crystal & space group & method & formation energy per atom [eV per atom] \\
\hline
Ba2SbO4 & I4/mmm, #139 & r²SCAN+rVV10 & -2.44 \\
Ca2SBr2 & P-3m1, #164 & r²SCAN+rVV10 & -2.37 \\